At the LDA+U level, a sheet of LiCrBr4 (P2/m) (3 layers) shows an E$_{vac}$ − E$_{VBM}$ of 6.68 eV.